## pristine Cu(111), Cl atom (bonded to 3 Cu of the surface) of the adsorbed product of the step BCl3 → BCl2* + Cl*, coverage 1.14 × 10¹⁴ cm⁻²
r2SCAN+rVV10 results
remark: the product may have lower forms
closest Cl–Cu contact distance to the surface: 2.35 Å
length of the longest bond from chlorine to surface copper: 2.37 Å
z coordinate relative to the highest non-hydrogen atom of the slab without adsorbate: 1.9 Å